gaseous BCl2(OSiH3) was studied in PBE0-D3(BJ), where its dipole moment equals 1.76 D, its HOMO energy equals -9.01 eV, its computed HOMO-LUMO gap equals 8.33 eV, its zero-point energy equals 96.7 kJ/mol, its standard entropy at 298 K equals 351 J/(mol K) and its harmonic wavenumber of the strongest infrared band equals 1401 cm-1.
Within HSE06 (relaxed in HSE06) + transition-state theory with r²SCAN prefactors, interstitial H in amorphous Ga-Zn oxide (Ga:Zn = 1:1) (162-atom sample no. 1) (remark: a learned potential made the glass; the activation energy is too high, to judge by measurements) is found to have a log10 of the defect's diffusivity in cm²/s (at 100 °C, Fermi level at the conduction band minimum, with trapping at charge -1) of -18.0, a log10 of the defect's diffusivity in cm²/s (at 200 °C, Fermi level at the conduction band minimum, with trapping at charge -1) of -14.3, a log10 of the defect's diffusivity in cm²/s (at 300 °C, Fermi level at the conduction band minimum, with trapping at charge -1) of -11.9 and a log10 of the defect's diffusivity in cm²/s (at 400 °C, Fermi level at the conduction band minimum, with trapping at charge -1) of -10.2.
Within transition-state theory on r²SCAN+rVV10, the reaction O-Zr(C5H5)(NMe2)2* → O-Zr(C5H5)(NMeCH2)* + HNMe2 (hydrogen transfer between ligands; following O-H* + ZrCp(NMe2)3 → O-Zr(C5H5)(NMe2)2* + HNMe2; the grafted Zr is bonded to one O of the surface) on α-cristobalite SiO2(101) with single silanols (one OH per surface Si) at 4.9 per nm² (cell cross-section 1.63 nm² parallel to the surface) (remark: not checked against measurements) is found to have a log10 of the rate constant of crossing the barrier in s⁻¹ (100 °C) of -5.5, a log10 of the rate constant of crossing the barrier in s⁻¹ (200 °C) of -1.6, a log10 of the rate constant of crossing the barrier in s⁻¹ (300 °C) of 1.0 and a log10 of the rate constant of crossing the barrier in s⁻¹ (400 °C) of 2.8.
a free-standing (101) slab of polar orthorhombic (Pca21) ZrO2 with 8 cation layers (polar axis [001], F-substituted surfaces, 2 O per 37 Å² on each face exchanged for 2 F apiece) was studied in r²SCAN+rVV10 (remark: not checked against measurements; it may have no barrier to the lower form; only metastable; the k-mesh can miss a band edge), where its electron affinity (from the bulk band edge, polarization's positive face) equals 3.41 eV and its electron affinity (from the bulk band edge, polarization's negative face) equals 5.87 eV.